Calculated properties

| compound | space group | case | functional | remark | result |
|---|---|---|---|---|---|
| beta-Si3N4 | - | C_Si-B_Si, total magnetic moment 0 μB for q = -1 and 1 μB for q = -2 | HISS | the pair isn't bound at some charges; such values missed their lab check | vertical excitation energy from the defect level to the CBM, initial charge state -2 3.15 eV; vertical photoluminescence energy for hole capture at charge -2 3.48 eV |
| cubic BN | - | H_i-O_N, charge +1, spin 1/2, about C3v symmetry, nucleus: N with 4 B at 1.54 to 1.57 Å, 4.54 Å from the atom with the most spin, mean of 3 alike | HSE06 | this charge is never the stable one | smallest-magnitude principal value of the ¹⁴N hyperfine tensor 3.00 MHz; ¹⁴N A-tensor eigenvalue of intermediate magnitude 3.03 MHz; ¹⁴N hyperfine A-tensor eigenvalue with the largest absolute value 4.48 MHz; core contribution to A_iso(¹⁴N) -0.35 MHz |
| baddeleyite-type HfO2 | - | Ag_i, charge 0, spin 1/2, about C1 symmetry, nucleus: Hf with 7 O at 2.06 to 2.27 Å and 1 Ag at 2.75 Å, 2.75 Å from the atom with the most spin | r²SCAN on HSE06 geometries | hardly checked against measurements for such a metal; this charge is never the stable one; the orbital term is left out, and may be large; the isotropic part lacks core polarization | ¹⁷⁷Hf isotropic hyperfine parameter a_iso 2.17 MHz; axial part (A∥ − A_iso)/2 of the ¹⁷⁷Hf hyperfine tensor 4.03 MHz |
| non-crystalline In-Zn oxide of metal composition In:Zn = 2:1 | - | H atom (of a hydroxyl; nearest O at 0.974 and 1.84 Å; its O has Zn at 1.91 Å (which has 4 O), In at 2.29 Å (6 O)) at an O vacancy holding two H (charge +2; as one H on metal and a hydroxyl; the missing O was bonded to 4 In; nearest metals In at 2.1 Å, In at 2.3 Å, In at 2.3 Å, In at 2.7 Å and Zn at 3.7 Å) | LAK on r²SCAN geometries | such values missed their lab check, which had only other elements; a learned potential made the glass | ²H quadrupolar coupling constant (C_Q) 0.260 MHz; EFG asymmetry parameter η 0.08 |
| gaseous AsCl2 | - | name: arsenic dichloride | binary-encounter-Bethe (BEB) theory on G0W0 levels//ωB97X-D3(BJ) | not checked against measurements | electron-impact ionisation rate coefficient for Maxwellian electrons at kT = 2 eV 3.2e-16 m³/s; electron-impact ionisation rate coefficient for Maxwellian electrons at kT = 3 eV 2.6e-15 m³/s; electron-impact ionisation rate coefficient for Maxwellian electrons at kT = 5 eV 1.7e-14 m³/s; electron-impact ionisation rate coefficient for Maxwellian electrons at kT = 10 eV 8.3e-14 m³/s |
| W_Ga defect near the interface between amorphous SiO2 and the amorphous InGaZnO4 beneath it | - | depth in a-InGaZnO4 = 0.3 Å, relative to interface 1 | HSE06 | one site in one model; the glass itself may hold the carrier | (+3/+2) charge transition level above the a-InGaZnO4 VBM 2.01 eV; (+2/+1) charge transition level above the a-InGaZnO4 VBM 2.52 eV |
| Al3Sc | Pm-3m | K migration by the vacancy mechanism, on Al's site, paired with a vacancy of Al | RPBE on r²SCAN geometries | the same calculation in r2SCAN missed its lab check | Q at fixed vacancy concentration 0.78 eV |
| initially bare Ge(100), with buckled dimers (p(2×2)), then modified (added HF: 0.8 per nm²) | - | recoil ejection of H from the surface, kick along the outward normal to the H atom, which has 1 H-Ge bond to the surface and lies 0.14 Å below the highest atom, 1.28 nm² cell at 0 K, one trajectory after a recoil of 3.259 eV | r²SCAN molecular dynamics | - | magnetization integrated over the atomic spheres of the H at 2.29 fs 0.00 μB; magnetization integrated over the atomic spheres of the H at 5.35 fs 0.00 μB; magnetization integrated over the atomic spheres of the H at 9.99 fs 0.33 μB; magnetization integrated over the atomic spheres of the H at 16.61 fs 0.36 μB |
| SiHCl3 on a fluorinated bixbyite Y2O3(111) slab with 3.1 F in bridging sites per nm² | - | coverage 0.52 per nm², reacted: split into SiHCl2 (on O and Y) and Cl (on Y), 1 Si-Cl bond opened | rev-vdW-DF2//r²SCAN+rVV10 | not checked against measurements; other products may be lower | energy change on reactive adsorption of the gas-phase molecule (negative if exothermic) -2.82 eV |
| oxygen interstitial near the heterointerface of an amorphous Al2O3 film on amorphous SiO2 | - | charge-dependent bonding (+1: 1 Al + 1 O, -2: 3 Al), 0.1 Å within a-SiO2 from interface 2 | TASK | one site in one model; not converged with the cell's size; the same calculation in HSE06 missed its lab check | effective electron correlation energy, U_eff, of the defect in charge state 0 -0.23 eV |
| a single Ta adatom on monolayer 1T-HfS2 | - | - | HSE06//r²SCAN+rVV10 | the same calculation in r2SCAN+rVV10 missed its lab check on barriers | activation energy for adatom hopping along the easiest direction 1.092 eV |
| CoSi | P213, No. 198 | isolated 1.75 nm thick (100) slab, 32 atomic planes, top and bottom both Co/Si-terminated, each 0.87 Å from the next Co/Si layer inward as cut, ordered overlayer of 5.2 H adatoms per nm² on the upper surface | RPBE on rescaled r²SCAN geometries | this method missed its lab check on elements' work functions | mean work function φ (upper and lower surfaces) 4.47 eV |
| Au substituting for Ta in amorphous Ta40W35Si25 | - | average over sites | r²SCAN | a learned potential made the glass | Bader effective charge of Au, positive for electron loss -1.05 e; Bader atomic volume of Au 19.2 Å3; magnetic moment of Au 0 μB; first-neighbour distance of the Au atom 2.52 angstrom |
| the reaction MoCp2Cl2* → Mo(cyclo[CCHCHCHCH])CpCl2* + H* on Mo(110) precovered with 24.0 B per nm² | - | 1.75 nm² cell | RPBE//rev-vdW-DF2 | the barrier may be too high, as the path starts above the reactants' lowest state; the search may have missed a lower arrangement of the layer; it binds differently on the clean surface; further bonds break past the saddle | TS energy shift, covered minus clean surface, gas-referenced 1.12 eV |
| clean Cu(100) | - | ordered monolayer of C6H6O (R-OH → RO* + ½ H2, R = phenyl), 2-molecule cell, 5.26 molecules/nm² | optB88-vdW on rev-vdW-DF2 geometries | not checked against measurements | monolayer formation energy per molecule from the uncoated substrate and the vapor (negative values favorable) -0.90 eV |
| TaSi2 | P6222, No. 180 | isolated 0.78 nm thick (10-11) slab, 20 atomic planes thick, silicon outermost on each side, initially 0.67 Å from the silicon plane beneath, conduction along [1-210] at 300 K, decomposed by atomic-sphere weights | r²SCAN | - | relative contribution of atomic layer 13 from the top (silicon) to the ballistic conductance 1.5 %; relative contribution of atomic layer 14 from the top (tantalum) to the ballistic conductance 8.0 %; relative contribution of atomic layer 15 from the top (tantalum) to the ballistic conductance 10.0 %; relative contribution of atomic layer 16 from the top (tantalum) to the ballistic conductance 12.3 %; relative contribution of atomic layer 17 from the top (silicon) to the ballistic conductance 1.5 %; relative contribution of atomic layer 18 from the top (silicon) to the ballistic conductance 2.6 % |
| pre-reaction complex of the gas-phase ligand exchange RhF6 + Zn(C2H5)2 → Rh(C2H5)F5 + Zn(C2H5)F | - | spin quartet | ωB97X-D3(BJ) | - | ΔS(298 K, 1 bar) relative to separated reactants -117.4 J/(mol K); F–Zn bond length for the shorter additional bond between the two reactants 2.00 angstrom; F–Zn Mayer bond order (shorter extra bond linking the reactants) 0.37; fluorine–zinc interatomic distance (longer additional reactant–reactant bond) 2.01 angstrom; F–Zn Mayer bond order (longer extra bond linking the reactants) 0.37; net Hirshfeld charge on the first reactant moiety -0.95 e |
| amorphous In-Ga-Zn oxide (In:Ga:Zn = 2:1:2) | - | Zn atom (bonded to 4 O; 3.63 Å from the defect) at interstitial H (charge -1; as a hydroxyl; nearest metals Zn at 2.5 Å, In at 2.8 Å, In at 3.0 Å, In at 3.1 Å and Zn at 3.2 Å) | LAK on r²SCAN geometries | such values missed their lab check; a learned potential made the glass; metals trap two of the electrons, and in HSE06 such forms are almost never as stable as charge +1 | ⁶⁷Zn NQCC (C_Q) -16.9 MHz |
| •N≡Si2Ga dangling bond with the N replaced by O, near the interface of Si3N4 on polar-face Al0.25Ga0.75N | - | Al0.25Ga0.75N(0001) metal face/a-Si3N4 interface 1, 1.4 Å into the Si3N4 | HSE06 | one site in one model; the defect moves or rebonds away from this site; not checked against measurements | passivation reaction energy (negative = exothermic) with O2 and N2 molecules as reservoirs, EF at mid-gap of Al0.25Ga0.75N -3.17 eV |
| the reaction Ta(CH3C(CH2)(CH3)N)(N(CH3)2)3* → Ta(N(CH3)2)3* + CH3C(CH2)(CH3)N* on N-terminated ε-TaN(10-11) | - | - | rev-vdW-DF2 | this method missed its lab check | forward activation barrier from the adsorbed reactant 1.50 eV |
| In_P near the Al2O3/In-terminated InP(001) interface | - | 1.1 Å into the InP from interface 2, the lower cation-terminated (001) face of InP against Al2O3, at a site bonded to 4 In, Fermi level at the VBM of InP, against tetragonal In and black P | HISS | one site in one model; a hybrid's energy for a metal is a doubtful reference; not checked against measurements | ΔEf, charge state -1 3.18 eV |
| InGaZnO4 (amorphous, surface OH: 6.9 nm⁻²) | - | band of the Mo-Cl stretch of Cl bonded to Mo (mixed with the In-O stretch of OH bonded to Ga and In; one mode per cell) at the reacting site before the step O-H* + O-MoO2Cl* → (O)2MoO2* + HCl (earlier: MoO2Cl2 binds at O-H and loses Cl as HCl), computational cell 1.2 nm² in area | GGA-PBEsol | one small patch, and a learned potential made the glass | mean bond distance of the stretching bonds 2.316 angstrom |
| the second transition state in the aqueous cleavage of the Si-O bond of SiF3-OSi(OH)3 (a cluster model of SiO2) by F⁻ | - | 6 further explicit waters, etchant at 1 mol/L, associative path; at this point: Si-O forms | B3LYP-D4/C-PCM | - | Si–O distance to the leaving group 1.661 angstrom; imag. freq. (abs. value) 94 cm^-1; Si···O distance for the bond being formed 2.930 angstrom; entering group–reaction centre–leaving group angle 75 deg |
| Zn2SnO4 (P4122) with W on 25% of the Sn sites (3.1×10²¹ cm⁻³) | - | periodic array of neutral dopants, at the undoped r2SCAN lattice, no spin-orbit coupling | HSE06 on r²SCAN geometries | not checked against measurements | computed mean energy of the majority-spin in-gap impurity band above the valence band maximum 2.82 eV; computed lower edge of the majority-spin in-gap impurity band relative to the VBM 2.66 eV; computed majority-spin in-gap impurity band maximum above the valence band edge 2.97 eV; filling fraction of the dopant-induced majority-spin band in the gap 100 %; fraction of the majority-spin in-gap impurity band localized on W 74 %; fraction of the majority-spin in-gap impurity band localized on the nearest neighbors of W 15 % |
| baddeleyite (ZrO2) | - | Mo_Zr, charge +1, spin 1/2, about C1 symmetry, nucleus: O with 1 Mo at 2.09 Å and 3 Zr at 2.19 to 2.34 Å, 2.09 Å from the atom with the most spin | PBEsol on HSE06 geometries | - | ¹⁷O isotropic hyperfine coupling constant 0.82 MHz; anisotropic ¹⁷O hyperfine coupling constant b (A∥ = a + 2b) -5.57 MHz; eQV_zz/h at the ¹⁷O nucleus -2.63 MHz; net unpaired spin inside the atomic Voronoi polyhedron 0.038 electrons |
| aqueous-phase silicon–carbon bond oxidation of Si(OH)F2-CH3 (a model cluster for a low-dielectric-constant organosilicate) with H2O2 as the oxidant | - | with 3 extra water molecules treated explicitly, 1 mol L⁻¹ etchant, oxidation via a multistep mechanism | ωB97M-V/C-PCM//B3LYP-D4 | this method missed its lab check | complexation free energy at 25 °C (reactant complex minus separated reactants) 25.2 kJ/mol; relative Gibbs energy of the intermediate adduct (25 °C, separated reactants taken as zero) 69.5 kJ/mol; relative Gibbs energy of the post-reaction complex (25 °C, separated reactants as zero) -312.4 kJ/mol |
| N-for-O substitution at the (010)-plane 180° ferroelectric domain wall in o-phase (Pca2_1) Hf0.5Zr0.5O2 | - | with the tetragonal pattern kept and the polar layers in register, cations ordered in planes that alternate along c, at -2% biaxial strain across the polar axis, charge -1, defect at (0.25, 0.75, 0.25) of the non-polar parent's cell, 3-fold O site, one defect per 53 Å² of wall, wall moving with oxygen staying in its cation tetrahedron | LDA on r²SCAN+rVV10 geometries | not checked against measurements; uncorrected for its images' field, which can attract the wall | highest overall energy barrier for domain-wall motion past the defect in the easier direction 0.691 eV; largest overall uphill energy for the domain wall to get past the defect, harder of the two directions 0.692 eV |
| Ca/Ta-codoped HfO2 in the antipolar Pbca phase, 3.12 cation% Ca and 6.25 cation% Ta | - | zero external stress, random alloy modelled by one Hf29Ta2CaO64 SQS | r²SCAN | not checked against measurements | minimum pseudocubic lattice parameter 5.006 angstrom; second-longest pseudocubic lattice parameter 5.065 angstrom; long-axis lattice parameter of the pseudocubic cell 5.229 angstrom |
| a shorted capacitor of wurtzite Al0.67Sc0.33N (0001) between Al(111) electrodes | - | 8 cation planes thick, ordered alloy with zigzag chains of the rarer cation, fcc Al strained to fit the film, abrupt single-domain model, polarized from bottom to top, with one N moved from the film's outermost layer into the electrode at the top interface, one per 55 Å², neutral cell, planes counted from the interface that the polarization points away from | r²SCAN+rVV10 | not checked against measurements; an electrode reconstructed | layer-averaged cation Bader charge (cation layer 1) 2.22 e; layer-averaged cation Bader charge (cation layer 2) 2.23 e; layer-averaged cation Bader charge (cation layer 3) 2.22 e; layer-averaged cation Bader charge (cation layer 4) 2.23 e; layer-averaged cation Bader charge (cation layer 5) 2.23 e; layer-averaged cation Bader charge (cation layer 6) 2.22 e |
| Ni2Al3 | P-3m1, No. 164 | osmium impurity atoms dissolved, element-rich limits at μi = μi(pure element) or where a vacancy formation energy reaches zero, other compounds neglected | RPBE on r²SCAN geometries | the same calculation in r2SCAN missed its lab check; this route is in doubt | equilibrium Ea for Al-vacancy-assisted diffusion from the ground-state site, Ni-rich 3.22 eV; Al-rich equilibrium activation enthalpy of diffusion via V_Al, with its most stable site as the zero of energy 6.70 eV |
| non-crystalline In–Ga–Zn oxide with [In]:[Ga]:[Zn] = 1:4:1 | - | Ga atom (with a share of the trapped electrons; neighbours O at 1.86, 1.90 and 1.98 Å; nearest metal Ga at 2.37 Å; 1.72 Å from the defect) at an O vacancy holding one H (charge -1; as H on metal; the missing O was bonded to 3 Ga; nearest metals Ga at 1.7 Å, Ga at 1.7 Å, Ga at 1.7 Å, Ga at 3.5 Å and Ga at 3.7 Å) | LAK on r²SCAN geometries | such values missed their lab check; a learned potential made the glass; metals trap two of the electrons, and in HSE06 such forms are almost never as stable as charge +1; the sign means little, as η is near 1 | ⁷¹Ga C_Q -32.2 MHz; EFG asymmetry parameter η 0.87 |
| aqueous Si–N bond cleavage in Si(NH2)F2-N(SiH3)2 (Si3N4 cluster model) by H2O with the assistance of H3PO4 | - | plus 3 explicit H2O, etchant conc. 1 M, proceeding associatively | ωB97M-V/SMD//B3LYP-D4 | this method missed its lab check; the change with temperature is unreliable; probably overstates the barrier, as another protonated group would leave first; another of the molecules may react from a side branch more easily; ωB97M-V's Si-N barriers are far below those from measured etch rates | effective activation Gibbs energy at 80 °C (maximum rise above the lowest preceding minimum, reactants included) 51.2 kJ/mol; log10 of the per-bond transition state theory rate in s⁻¹ at 80 °C in 1 M etchant 5.3; effective activation Gibbs energy at 160 °C (maximum rise above the lowest preceding minimum, reactants included) 58.1 kJ/mol; log10 of the per-bond transition state theory rate in s⁻¹ at 160 °C in 1 M etchant 5.9 |